Simulation summary

Task: estimate the r2SCAN result for Li3AgCl4 in Pmn21.
Answer: electron effective mass along a 0.50 mₑ, conduction-band effective mass along c 0.51 mₑ and effective mass of electrons along the crystallographic b axis 0.56 mₑ

Q: What does r2SCAN+U give for BaNi(CO3)2 in R-3?
A: The shear modulus G is 29.6 GPa, the Young's modulus is 79.6 GPa, the Poisson's ratio is 0.35, the ρ is 4.27 g/cm^3, the bulk modulus of elasticity is 75.8 GPa and the universal anisotropy factor A_U is 3.6.

Task: estimate the r2SCAN+rVV10 shifted to the HSE06 gap result for monoclinic Pb4SSeTe2 in P2/m.
Answer: n(589 nm, E ⊥ ab) 6.19, refractive index n_b at 589 nm 6.50 and n (E ∥ a, λ = 589 nm) 6.50

Q: What does r2SCAN+U+rVV10 give for NaHg2MnCl8 in P-1?
A: The electron density-of-states effective mass is 3.2 mₑ, the N_C (300 K) is 1.4e+20 cm⁻³, the energy of the next same-spin conduction band above the lowest conduction band is 1.52 eV, the energy distance to the bottom of the conduction band of opposite spin is 1.46 eV, the hole eff. mass is 1.7 mₑ and the hole density-of-states effective mass is 1.9 mₑ.

Q: What does r2SCAN+rVV10 give for orthorhombic As3InSr3 in Pnma?
A: The average atomic basin volume of strontium from Bader analysis is 20.5 Å3, the average atomic basin volume of indium from Bader analysis is 22.8 Å3 and the average atomic basin volume of arsenic from Bader analysis is 40.1 Å3.

Q: What does r2SCAN give for YPt8P2 in C2/m?
A: The nearest-neighbour Pt–P distance is 2.21 Å and the nearest-neighbour Y–Pt distance is 3.00 Å.

Task: estimate the HSE06 result for RbNa3Pa4S12 in Im-3.
Answer: calculated electronic band gap 2.70 eV

Q: What does r2SCAN+rVV10 shifted to the HSE06 gap give for monoclinic C10H4Cl2N4S4 in P2_1/c?
A: The refractive index extrapolated to infinite wavelength is 2.29, the electronic contribution to the dielectric constant is 5.23, the Δn(λ → ∞) is 1.141, the birefringence value (Δn) at λ = 589 nm is 4.292, the energy at which direct absorption first reaches 1 per micrometre is 2.10 eV and the calculated blueshift of the absorption onset from the bandgap is 0.08 eV.